Simulation summary

polar corundum FeGaO3 by DFT-r2SCAN → largest altermagnetic band splitting 0.25 eV, average AM spin splitting 0.030 eV, stabilization energy of the best altermagnetic state over the best non-altermagnetic state 68.8 meV per magnetic atom